Calculated properties

Q: What does DFT-PBE give for TiAl3O6 (space group R3)?
A: The net spin moment is 0.1 μB/atom.

Task: estimate the DFT-PBEsol result for Li4AgBr5 (space group I4/mmm) (at 2 GPa).
Answer: effective mass of electrons 0.38 mₑ